First-principles data

Cs6CoZnCl10 [I-42m], -2.4% axial strain in the [110] direction; PBEsol; strain averaged over the two transverse directions: 0.619 %